First-principles data

According to DFT-HSE06, the tellurium(11-20) surface (R-3) (terminated by Te over Te and Te, from the bulk band edges) has an electron affinity (EA) of 4.22 eV. When Te (P3121) is measured, the electron affinity is 4.6 eV. At the DFT-HSE06 level, the potassium metaniobate(010) surface (Amm2) (terminated by half a plane of O over KNbO, from the bulk band edges) shows an electron affinity (EA) of 4.12 eV. According to DFT-r2SCAN, the ClDyMoO<sub>4</sub>(110) surface (C2/m) (terminated by Cl over O, from the bulk band edges) (remark: 4f levels left out) has an electron affinity (EA) of 5.68 eV. At the DFT-r2SCAN level, the CuInS<sub>4</sub>Si(112) surface (I-4) (terminated by S over CuInSi, from the bulk band edges) shows an electron affinity (EA) of 4.18 eV. According to DFT-r2SCAN, the (10-11) surface of Na2MgSn (P63/mmc) (ending in Na over NaMg, from the bulk band edges) has an electron affinity (EA) of 2.65 eV. According to DFT-HSE06, a (11-22)-oriented surface of Ba<sub>2</sub>CrNbO<sub>6</sub> (barium chromium niobium oxide) (P6<sub>3</sub>/mmc) (terminated by O (out of BaO<sub>3</sub>) over half a plane of BaO, O, Nb, BaO<sub>2</sub> (out of BaO<sub>3</sub>), Cr, BaO<sub>3</sub>, Cr, BaO<sub>3</sub>, Nb, O, BaO, O, Nb, BaO<sub>3</sub> and Cr, from the bulk band edges) has an electron affinity (EA) of 2.29 eV. According to DFT-r2SCAN, the magnesium pyrovanadate(011) surface (C2/c) (terminated by 2 O over O, from the bulk band edges) has an electron affinity (EA) of 5.02 eV. At the DFT-HSE06 level, the (001) surface of BaAs2 (Pc) (ending in As over As and BaAs, from the bulk band edges) shows an electron affinity (EA) of 3.12 eV. According to r²SCAN+rVV10, the (111) surface of CrPSe3S (C2/m) (ending in Se over CrS, from the bulk band edges) has an electron affinity (EA) of 4.90 eV. According to DFT-HSE06, the elemental phosphorus(0001) surface (P-3m1) (terminated by P over P, from the bulk band edges) has an electron affinity (EA) of 4.52 eV. According to r²SCAN+rVV10, the (010) surface of C14H16N2O8Zn (P-1) (ending in half a plane of H over O, from the bulk band edges) has an electron affinity (EA) of 3.52 eV. At the DFT-HSE06 level, a (010)-oriented surface of Ba<sub>2</sub>HoInSe<sub>5</sub> (barium holmium indium selenide) (Cmc2<sub>1</sub>) (terminated by Se over InSe, from the bulk band edges) (remark: 4f levels left out) shows an electron affinity (EA) of 4.22 eV. According to r²SCAN+U, the nickel metasilicate(100) surface (C2/c) (terminated by half a plane of Ni over 2 O, from the bulk band edges) has an electron affinity (EA) of 2.06 eV. At the DFT-r2SCAN level, the B<sub>4</sub>S<sub>7</sub>Sn(100) surface (Pmn2<sub>1</sub>) (terminated by half a plane of SnS over BS<sub>2</sub>, from the bulk band edges) shows an electron affinity (EA) of 3.03 eV. At the DFT-r2SCAN level, a (101)-oriented surface of LiTa<sub>3</sub>O<sub>8</sub> (lithium tantalum oxide) (P2<sub>1</sub>/c) (terminated by 8 O over LiTa<sub>3</sub>, from the bulk band edges) shows an electron affinity (EA) of 4.96 eV. According to DFT-HSE06, a (010)-oriented surface of CaLa<sub>2</sub>MoO<sub>6</sub> (calcium lanthanum molybdenum oxide) (P2<sub>1</sub>/c) (terminated by O over O and LaO, from the bulk band edges) has an electron affinity (EA) of 2.21 eV. At the DFT-HSE06 level, the (001) surface of ZnMn2F6 (P42/mnm) (ending in half a plane of ZnF2 over MnF2, from the bulk band edges) shows an electron affinity (EA) of 2.04 eV. At the DFT-r2SCAN level, the dimagnesium silicide(110) surface (Fm-3m) (terminated by Mg<sub>2</sub>Si over Mg<sub>2</sub>Si, from the bulk band edges) shows an electron affinity (EA) of 3.59 eV. According to DFT-HSE06, the GeKNaO<sub>3</sub>(110) surface (Pna2<sub>1</sub>) (terminated by Na over KO, from the bulk band edges) has an electron affinity (EA) of 0.60 eV. According to r²SCAN+U, a (112)-oriented surface of SrMnF<sub>4</sub> (strontium manganese fluoride) (I4<sub>1</sub>/a) (terminated by F over 2 F, from the bulk band edges) has an electron affinity (EA) of 1.67 eV. According to r²SCAN+rVV10, the C<sub>18</sub>H<sub>12</sub>CuKN<sub>2</sub>O<sub>2</sub>(011) surface (P-1) (terminated by H (out of COH) over H (out of CH<sub>2</sub>), C (out of CuC<sub>2</sub>NH), CH (out of C<sub>4</sub>H), C (out of CH<sub>2</sub>), N, 2 H (out of CH<sub>2</sub>), 3 C (out of C<sub>4</sub>H), CuCNH (out of CuC<sub>2</sub>NH), CH (out of CH<sub>2</sub>), C, 2 C, CO (out of COH) and C<sub>2</sub>H, from the bulk band edges) has an electron affinity (EA) of 2.36 eV. At the DFT-HSE06 level, a (010)-oriented surface of open-framework elemental silicon (Si24) (terminated by half a plane of Si over Si and Si, from the bulk band edges) shows an electron affinity (EA) of 3.77 eV. When Si (cubic, Fd-3m) is measured, the electron affinity is 4.05 eV. According to DFT-r2SCAN, the barium plutonate(010) surface (Pnma) (terminated by O over Pu, from the bulk band edges) has an electron affinity (EA) of 2.31 eV. At the DFT-HSE06 level, the (001) surface of Ag2SiO3 (P212121) (ending in Ag over O, from the bulk band edges) shows an electron affinity (EA) of 3.88 eV.